Simulation summary

At the PBE+D3(BJ) level, a sheet of alpha-platinum dioxide (space group P-3m1, #164) (1-layer slab) shows a formation energy per atom of -0.34 eV atom⁻¹. At the PBE+D3 level, NaLiSe (space group F-43m, #216) shows a theoretical bandgap of 2.51 eV. As measured, SiO2 (amorphous) has a mean surface energy of 0.259 J/m² (296 K, surface enthalpy, dried precipitated silica gel, heat of solution calorimetry). At the SevenNet-l3i5 (machine-learned potential) level, silica(010) (space group Cc, #9) (13.2 Å slab) shows a surface energy of 1.73 J/m2. According to PBEsol, a Ta-on-W substitution (Ta(W)) in CrWN2 (space group Pmm2, #25) (Ta doping level: 12.5%) has an electronic density of states near the Fermi level (within about 0.4 eV) of 0.608 states/eV per atom. At the HSE06@PBE level, Mg2ZnSTe2(11-20) (space group P3m1, #156) (4.3 Å slab) shows a theoretical lowest direct band-gap energy E_dir of 3.343 eV. According to LDA, MgSnSTe(11-20) (space group R3m, #160) (18.3 Å slab) has a theoretical bandgap of 0.45 eV. According to MACE-MPA-0 (machine-learned potential), Mn6AlGaC2 (space group Fm-3m) has a mean atomic volume of 11.4 Å³ per atom. According to MACE-MPA-0 (machine-learned potential), SnSi2Ge3 (space group P3m1, #156) has a mean atomic volume of 24.1 Å³ per atom.